At the HSE06 level, tetragonal Mo4Sc3(1 0 0) in I4/mmm, No. 139 (6.3 Å film) (remark: doubtful: it includes the strain energy of another functional's geometry) shows a surface energy per unit area of 2.23 J/m^2.
According to r²SCAN+D4, the (11-20) surface of Mg2Cd3S5 in R-3m (3.8 Å film) has a surface energy per unit area of 0.72 J/m^2.
At the HSE06 level, the (100) surface of Y5AuSe4 in I4/m (9.0 Å film) (remark: doubtful: it includes the strain energy of another functional's geometry) shows a surface energy per unit area of 0.97 J/m^2.
At the HSE06 level, orthorhombic I3In2Na(0 0 1) in Immm, No. 71 (7.2 Å film) shows a surface energy per unit area of 0.11 J/m^2.
According to HSE06, trigonal Au4In3Sb3(11-20) in P3m1, No. 156 (4.6 Å film) (remark: doubtful: it includes the strain energy of another functional's geometry) has a surface energy per unit area of 0.46 J/m^2.
At the MACE-MPA-0 (machine-learned potential) level, tetragonal NiTa(0 0 1) in P4/nmm, No. 129 (11.5 Å film) shows a surface energy per unit area of 2.61 J/m^2.
At the LDA level, the (110) surface of Bi2SeO6 in Ccce (10.7 Å film) (remark: doubtful: it includes the strain energy of another functional's geometry) shows a surface energy per unit area of 0.45 J/m^2.
According to BEEF-vdW, tetragonal B2CoLaRu(1 0 0) in I-4m2, No. 119 (11.3 Å film) (remark: doubtful: it includes the strain energy of another functional's geometry) has a surface energy per unit area of 2.16 J/m^2.
According to r²SCAN, tetragonal Co2Ga2Y(1 0 0) in P4/nmm, No. 129 (6.0 Å film) (remark: doubtful: it includes the strain energy of another functional's geometry) has a surface energy per unit area of 1.70 J/m^2.
According to rev-vdW-DF2, the (11-20) surface of BaZnGa in P63/mmc (4.4 Å film) (remark: doubtful: it includes the strain energy of another functional's geometry) has a surface energy per unit area of 0.72 J/m^2.
According to MACE-MPA-0 (machine-learned potential), orthorhombic Ag2BaSe2SiTe2(1 1 0) in Fmm2, No. 42 (10.9 Å film) has a surface energy per unit area of 0.19 J/m^2.
According to r²SCAN, cubic F6GeK2(1 1 0) (8.7 Å film) has a surface energy per unit area of 0.20 J/m^2.
At the SOGGA level, monoclinic Al3Pt2Sr2(1 0 0) in C2/m, No. 12 (9.7 Å film) (remark: doubtful: it includes the strain energy of another functional's geometry) shows a surface energy per unit area of 1.17 J/m^2.
At the HSE06 level, rhombohedral AlAs3In4Sb2(11-20) in R3m, No. 160 (6.5 Å film) (remark: doubtful: it includes the strain energy of another functional's geometry) shows a surface energy per unit area of 0.49 J/m^2.
At the PBEsol+U level, the (001) surface of ZnAs2 in P43212 (9.7 Å film) (remark: doubtful: it includes the strain energy of another functional's geometry) shows a surface energy per unit area of 0.42 J/m^2.
According to r²SCAN, full-Heusler GeMn2Ti(1 1 0) in Fm-3m, No. 225 (6.1 Å film) (remark: doubtful: it includes the strain energy of another functional's geometry) has a surface energy per unit area of 1.47 J/m^2.